DFT results

Zn2Sr4N2AsP in Pm, monoclinic
functional: DFT (LDA)
remark: doubtful: it includes the strain energy of another functional's geometry
mixing energy relative to Sr2ZnNAs and Sr2ZnNP in the P21/m structure: 1.558 meV/atom